Crystal & Symmetry & System & Theory & Remark & Result \\
\hline
MgRh4Zn3 & R-3m & (11-20) slab, film thickness 8.5 Å & N12 & doubtful: it includes the strain energy of another functional's geometry & γ_surf 1.82 J/m² \\
Y2Mo2Ge2C & C2/m & (100) slab, film thickness 13.7 Å & MS-B86bl & - & electronic DOS in a window of about ±0.2 eV centered on the Fermi energy 0.448 states/eV per atom \\
Hf2V2C3 & C2/m & (001) slab, film thickness 10.0 Å & HSE06 & - & magnetization M 0.22 μB per atom \\
ZrCrAlC & P-6m2 & point defect V_Al[0] (18-fold site), supercell of 32 atoms & PBEsol+DMFT & - & largest persistent d-electron local moment in the paramagnet 1.124 Bohr magnetons; largest instantaneous d-electron local moment 2.272 Bohr magnetons \\
Na2AlGaP2H2 & Cm & - & r2SCAN & - & average distance between each Al atom and its closest neighbour 1.661 Å; average distance between each Ga atom and its closest neighbour 1.638 Å \\
Tl2CdSiTe4 & I-42m & - & ωB97X & - & calculated band gap 4.81 eV \\
ZnMoF6 & R-3 & (11-20) slab, film thickness 5.2 Å & HSE06 & - & magnetization M 0.25 μB per atom \\
FrLuS2 & P63/mmc & - & HSE12 & - & conduction-band effective mass 0.42 mₑ \\
YScIn2N4 & P21/m & (010) slab, film thickness 5.0 Å & HISS & - & calculated minimum direct band gap 2.110 eV \\
Ti2NiPd3Si2Ge2 & C2 & - & r2SCAN & - & electronic DOS in a window of about ±0.4 eV centered on the Fermi energy 0.578 states/eV per atom; enthalpy of mixing ΔH_mix from the I4mm end members TiNi2SiGe and TiPd2SiGe 10.11 meV/atom \\
MgCd2STe2 & P3m1 & (11-20) slab, film thickness 6.6 Å & r²SCAN+D4 & - & γ_surf 0.41 J/m² \\
Sc5PtAu4 & P4/mmm & (110) slab, film thickness 9.4 Å & vdW-DF-cx & doubtful & electronic DOS in a window of about ±0.2 eV centered on the Fermi energy 0.836 states/eV per atom \\
ZrTi3Co4Ge4 & Cm & - & r2SCAN & - & E_form -0.53 eV/atom \\
La3Pd2Au3 & Cmcm & (010) slab, film thickness 10.5 Å & WC & doubtful: it includes the strain energy of another functional's geometry & γ_surf 1.19 J/m² \\
Ga2Al2PAs3 & Pmm2 & point defect H_i[0], vs. pure elements, 32 atoms/cell & LDA & doubtful: it includes the strain energy of another functional's geometry & energy of formation 1.67 eV \\
Y2CuGa & - & film with its surfaces parallel to the (110) planes, t ≈ 7 Å, outermost Ga atoms replaced with Al & PBEsol & - & calculated band gap 0.00 eV \\